Computed values

HfZrC2 (space group P4/mmm) | r²SCAN | net magnetic moment μ: 0.00 μB/atom
CoSi35C36 (space group P3m1) | r²SCAN (remark: the magnetic order is undecided) | net magnetic moment μ: 0.01 μB/atom
Cu3Ni9Ta4 (space group #25) | PBEsol | net magnetic moment μ: 0.00 μB/atom
FeNd3O6 (space group #36) | HSE06 (remark: 4f moments left out; the magnetic order is undecided) | net magnetic moment μ: 0.50 μB/atom